DFT results

## Cu₃AuLi₂ (space group P4/mmm)
optPBE-vdW results
remark: doubtful: the cell is unstable against strain in DFT
C11: 39.60 GPa
C12: 74.11 GPa
C13: 67.53 GPa
C33: 100.1 GPa
C44: 32.42 GPa

## AuV₂ (space group C2/m), uniaxial strain ε = -1.6% along [001]
PET-OMat-S (machine-learned potential) results
remark: without LO-TO splitting
top zone-centre optical mode: 282 cm⁻¹

## AlTlLi₂Se₄ (space group I4̄), ε_biax = -1% in the (001) plane
DD-PBE0 results
theoretical Eg (direct): 2.534 eV

## Al₄GaInN₄P₂ (space group Cm)
DFT-r2SCAN results
mean interatomic distance between indium and its 4 nearest neighbouring atoms: 2.167 angstrom
mean interatomic distance between gallium and its 4 nearest neighbouring atoms: 2.001 angstrom

## Y2CN2O2 (space group P63/mmc), +2.25% uniaxial strain along [0001]
PET-OMat-S (machine-learned potential) results
average volume per atom: 14.2 Å³/atom

## AlNiFeTi (space group F4̄3m)
DFT-r2SCAN results
average volume per atom: 12.4 Å³/atom

## Al2NiSi (space group P63/mmc)
MACE-MPA-0 (machine-learned potential) results
lowest optical phonon frequency at Γ (imaginary shown as negative): -92.88 cm⁻¹

## Al₂Ni₂Co₄Nb₃Ti (space group Cm)
vdW-DF-cx results
density of states N(E) averaged over approximately EF ± 0.4 eV: 0.920 states/eV per atom

## ordered Be₂Zr₀.₅Ti₀.₅ (space group Immm), ε_biax = -1% in the (001) plane
DFT-r2SCAN results
average volume per atom: 12.3 Å³/atom

## Al₂InSc₂N₅ (space group R3̄m), under 12 GPa pressure
DFT-r2SCAN results
lowest optical phonon frequency at Γ (imaginary shown as negative): 112.6 cm⁻¹
orientation-averaged phonon thermal conductivity at 300 K: 19.55 W/m·K
lattice thermal conductivity κ⊥ (normal to c) at 300 K: 22.51 W/m·K
c-axis lattice thermal conductivity at 300 K: 13.63 W/m·K
κl,avg (300 K, no isotope scattering): 19.57 W/m·K

## Tl₃YAc₂Te₆ (space group C2/m)
SOGGA11-X results
theoretical bandgap: 3.08 eV

## Nb₄Ta₃Ti (space group P4/mmm)
DFT-PBEsol results
density of states N(E) averaged over approximately EF ± 0.2 eV: 1.619 states/eV per atom
Hill-averaged shear modulus GH: 42.04 GPa
Young's modulus (Voigt–Reuss–Hill average): 117.0 GPa
C11: 230.7 GPa
C12: 160.7 GPa
C13: 150.0 GPa

## WC (space group Fm3̄m)
DFT-PBEsol results
remark: doubtful
⟨vF⟩: 7.452 10⁵ m/s

## GaRbC₂O₆ (space group R3̄)
DFT-r2SCAN results
lowest optical phonon frequency at Γ (imaginary shown as negative): 81.97 cm⁻¹
mean electronic dielectric constant ε∞: 2.615
directionally averaged long-wavelength refractive index: 1.617
ne − no: -0.194

## In5GaS8 (space group I-4), +2% uniaxial strain along [110], other dimensions held
PET-OMAD-S (machine-learned potential) results
lowest optical phonon frequency at Γ (imaginary shown as negative): 32.80 cm⁻¹

## AlScZr2 (space group Pmm2)
SevenNet-l3i5 (machine-learned potential) results
remark: doubtful: it relaxed to a cell whose proportions differ from the given one's by over 8%; without LO-TO splitting
top zone-centre optical mode: 239 cm⁻¹

## WHf₂S₃Se₃ (space group P3m1)
rVV10 results
remark: without LO-TO splitting
top zone-centre optical mode: 328 cm⁻¹

## Au₂AgY (space group P4/mmm)
PET-OMAD-S (machine-learned potential) results
lowest optical phonon frequency at Γ (imaginary shown as negative): 26.79 cm⁻¹

## BaAl3Si (space group I4mm)
MS0 results
theoretical bandgap: 0.00 eV

## MgBaF₂ (space group R3̄m)
SOGGA results
C33: 68.56 GPa
C44: 21.64 GPa
Poisson's ratio (Hill): 0.327
polycrystalline P-wave velocity: 4.352 km s⁻¹
polycrystalline shear wave velocity: 2.206 km s⁻¹
Debye temperature from elastic wave velocities: 259.3 K

## In₂HgCu₂Se₃S₂ (space group Cm)
DFT-r2SCAN results
cell length a: 21.25 angstrom
b-axis lattice constant: 4.075 angstrom
cell parameter along the c axis: 5.757 angstrom
D_calc: 5.927 g/cc
average nearest-neighbor distance: 2.406 angstrom
conventional unit-cell parameter β: 105.3 °

## Cd₃Mg₃Se₂Te₄ (space group P3m1), ε_biax = +1% in the (0001) plane
RS-DDH results
theoretical bandgap: 1.99 eV

## AuKCs₃I₂Cl (space group Pm)
r2SCAN+D4 results
remark: doubtful
hole effective mass mh* harmonically averaged over directions: 1.575 m_e

## Ru₆Nb₃TaLa₂ (space group I4mm)
DFT-PBEsol results
theoretical bandgap: 0.00 eV